Computed values

Calculations on N replacing O in BaBe2ZnB2O6F2 in P-3, trigonal (16.7% N) with GW (G0W0@r2SCAN) yield a calculated max. energy gap near EF of 3.750 eV and a calculated gap between the highest occupied and lowest unoccupied levels of 3.750 eV.
Calculations on neutral H at an interstitial site in Y4InSe3 in I4/mmm, tetragonal (32-atom cell, from the pure elements) with r2SCAN+D3(BJ) yield a ΔEf of 0.2 eV.
Calculations on Zr5Te4 in I4/m, tetragonal with SevenNet-l3i5 (machine-learned potential) yield a formation energy of -0.9 eV per atom.
With LDA, we obtain for the (10-10) surface of Y3PtAu2In3 in P-62m (13.3 Å film) (remark: doubtful) a mean density of states in a window of roughly ±0.2 eV centred on EF of 0.750 states/eV per atom.
Calculations on a neutral Pd vacancy in ScPtPd2 in P4/mmm (32-atom cell, from the pure elements) with SevenNet-0 (machine-learned potential) yield a ΔEf of 1.6 eV.
Calculations on the (010) surface plane of HfPTe in Immm, orthorhombic (11.1 Å film) with LDA (remark: doubtful) yield an E_vac − EF of 5.1 eV.
Calculations on La2RhNi3Si4 in P-4m2, tetragonal with LDA+U yield a mean density of states in a window of roughly ±0.4 eV centred on EF of 0.587 states/eV per atom.
With SevenNet-0+D3(BJ) (machine-learned potential), we obtain for a neutral Zr self-interstitial in Zr2N2O in I4/mmm, tetragonal (25-atom cell, from the pure elements) a ΔEf of 0.2 eV.
With r2SCAN+rVV10, we obtain for neutral O at an interstitial site in Nb4NiP in P4/mcc, tetragonal (24-atom cell) a mean density of states in a window of roughly ±0.4 eV centred on EF of 0.713 states/eV per atom.
Calculations on I substituting for Se (next to 4 Hg) in Hg3Zn5S5Se3 in P3m1 (1 in 9) with r²SCAN (remark: doubtful: the moment doesn't fit the electron count, so bands are partly filled on this k-mesh) yield a total spin magnetic moment of the cell of 0.556 μB and a largest single-site spin moment (m_max) of 0.030 μB.
With optB88-vdW, we obtain for the (100) surface plane of Na4LiI5 in Immm, orthorhombic (4.4 Å film) a conduction band minimum below the vacuum level of 1.9 eV.
With HISS, we obtain for Ge replacing Si in CaZrSi2O7 in C2, monoclinic (1 in 6) (remark: doubtful: the cell isn't fully relaxed) a calculated max. energy gap near EF of 7.599 eV and a calculated gap between the highest occupied and lowest unoccupied levels of 7.599 eV.
With LAK, we obtain for a neutral Pd-site vacancy in LiPd2 in Fd-3m, cubic (24-atom cell, Li-rich) (remark: doubtful: it includes the strain energy of another functional's geometry) a ΔEf of -0.5 eV.
Calculations on CoFCl in P21/m with HSE yield a magnetic moment of 1.0 μB per atom.
With rev-vdW-DF2, we obtain for Nb3Te2 in I4/mmm, tetragonal a formation energy of -0.3 eV per atom.
Calculations on I replacing Se (site 1 of 6) in Cs2ZnP2Se6 in P-1, triclinic (1 in 24) with r²SCAN (remark: doubtful: it includes the strain energy of another functional's geometry) yield a substitution energy E_sub of 0.3 eV.
Calculations on a neutral Mo-site vacancy (site 1 of 3) in WMo in Amm2, orthorhombic (36-atom cell) with r²SCAN yield an average displacement of first-nearest-neighbor atoms away from the defect site of -0.016 Å and a maximum host-atom displacement of 0.029 Å.
With TM, we obtain for the (100) surface plane of CaIrNiP2 in I-4m2, tetragonal (5.9 Å film) an E_vac − EF of 4.0 eV.
With GGA-PBEsol, we obtain for a neutral Ni-site vacancy in LaScNi2Sn2 in C2/m, monoclinic (24-atom cell, from the pure elements) a ΔEf of 1.2 eV.
Calculations on Hg replacing Au in Ti3Ni2Au3 in P-62m, hexagonal (1 in 9) with rev-vdW-DF2 yield a mean density of states in a window of roughly ±0.4 eV centred on EF of 0.934 states/eV per atom.
With r²SCAN, we obtain for C substituting for N (site 1 of 6) in Sn2GeSi3N8 in Cm (1 in 16) a substitution energy E_sub of 3.3 eV.
With r2SCAN+SOC, we obtain for a neutral In-site vacancy (site 2 of 2) in La9In3C2 in P-3m1, trigonal (28-atom cell, from the pure elements) (remark: doubtful: it includes the strain energy of another functional's geometry) a ΔEf of 2.9 eV.
Calculations on P replacing O (site 2 of 4) in Ga2GeO5 in Pnnm, orthorhombic (1 in 20) with r²SCAN yield a total spin magnetic moment of the cell of 1 μB and a largest single-site spin moment (m_max) of 0.415 μB.
Calculations on the (010) surface plane of BaMo2F8 in Immm, orthorhombic (4.2 Å film) with r²SCAN (remark: not the ground state) yield a conduction band minimum below the vacuum level of 3.3 eV.